1. Ge(100)-(2×1):H,SH in which every dimer carries one SH and one H and every SH sits on the same side of the row, etch step (*Ge)2(*GeH)Ge(SH) + HBr(g) → (*Ge)(*GeH)GeBr(SH) + *GeH (HBr breaking the Ge-Ge back bond), at a site where one Ge atom starts bonded to S at 2.26, Ge at 2.45, Ge at 2.46, Ge at 2.50 Å, 1.28 nm² cell: r²SCAN+rVV10 bond distance of the new Ge–Br bond in the final state 2.36 Å, bond distance of the new Ge–H bond in the final state 1.54 Å